1. Hg3CdS4 (P3121, No. 152): DFT-r2SCAN calculated least direct gap 1.40 eV
2. LiH2F3 (P3121, No. 152): DFT-PBE volume 11 Å³/atom
3. V5B2P (I4/mcm, No. 140): DFT-PBE density 5.86 g/cm³, energy above competing phases -94 meV/atom, cohesive energy 6.22 eV/atom, states at Fermi level 0.30 per eV per atom
4. VWC2 (P-6m2, No. 187): DFT-r2SCAN volume 10 Å³/atom
5. LiCH3 (I-43m): DFT-r2SCAN bulk modulus 19 GPa
6. LiCd2GaS4 (I-4): r2SCANh net magnetic moment 0.0 μB/atom
7. UO2(OH)2·H2O (P21/m): r2SCAN+rVV10 formation energy -1.9 eV/atom; vs expt.: UO3(H2O)2 (schoepite): formation enthalpy -1826.1 kJ/mol (298.15 K, recommended weighted average, solution calorimetry)
8. W2OsB (Pnma, No. 62): DFT-r2SCAN density 18.33 g/cm³, energy above competing phases 101 meV/atom, cohesive energy 7.67 eV/atom, states at Fermi level 0.53 per eV per atom
9. Pb3(CO3)2(OH)2 (C2, No. 5): r2SCAN+rVV10 net magnetic moment 0.0 μB/atom
10. CaHgO2 (R-3m, No. 166): DD-r2SCANH with spin-orbit coupling calculated band gap 4.8 eV
11. MgScTa2N5 (Cm, No. 8): r2SCAN+rVV10 net magnetic moment 0.0 μB/atom
12. Pb2TcO4 (P42/mbc, No. 135): DFT-r2SCAN volume 17 Å³/atom
13. Cs2PdO2 (Immm, No. 71), temperature: 300: Boltzmann equation in PET-MAD, on a structure that the potential relaxed and DFT didn't mean lattice thermal conductivity at 300 K by the Boltzmann equation in a learned potential 4.69 W/(m K), lattice thermal conductivity in its best direction at 300 K by the Boltzmann equation in a learned potential 12.03 W/(m K), lattice thermal conductivity in its worst direction at 300 K by the Boltzmann equation in a learned potential 0.74 W/(m K), ratio of the best direction's lattice thermal conductivity to the worst's at 300 K by the Boltzmann equation in a learned potential 16.16, mean lattice thermal conductivity with one isotope of each element at 300 K by the Boltzmann equation in a learned potential 4.74 W/(m K), mean width of the phonons, as a share of their frequency, at 300 K by the Boltzmann equation in a learned potential 4.1 %
14. Re6Ni7B6 (R-3m, No. 166): DFT-r2SCAN volume 11 Å³/atom
15. Fe2OCl4·4H2O (P-42m, No. 111): r2SCAN+rVV10 formation energy -1.1 eV/atom
16. HfNbTe (P4/nmm, No. 129), at: X: r2SCAN+D4, harmonic lowest optical phonon at Γ (negative if imaginary) by r2SCAN 28 cm⁻¹, highest phonon at Γ without the LO shift by r2SCAN 238 cm⁻¹, lowest phonon among the waves that double the cell (negative if imaginary) by r2SCAN 14 cm⁻¹, most imaginary phonon (negative, or 0 if there is none) by r2SCAN 0 cm⁻¹, top of the phonon spectrum by r2SCAN 240 cm⁻¹, mean phonon frequency by r2SCAN 130 cm⁻¹
17. pyrochlore Hg2Ru2O7: DFT-r2SCAN formation energy -0.9 eV/atom
18. ZnMnWBr7 (C2, No. 5): r2SCAN+U+rVV10 formation energy -0.9 eV/atom
19. rorisite (CaClF) (P4/nmm, No. 129): r2SCAN0 net magnetic moment 0.0 μB/atom
20. BeB2O4 (Iba2): DFT-HSE06 calculated least direct gap 8.70 eV
21. TiWB2 (Amm2): DFT-PBE net magnetic moment 0.0 μB/atom
22. CuCrF6 (P21/m, No. 11): r2SCAN+U volume 11 Å³/atom
23. TlPbI3 (Cmcm): r2SCAN+rVV10 density 6.48 g/cm³, energy above competing phases -1 meV/atom, cohesive energy 2.70 eV/atom; vs expt.: density 6.6 g/cm³ (measured density)
24. Ag2CaTiO4 (Pnnm, No. 58): DFT-PBE formation energy -1.9 eV/atom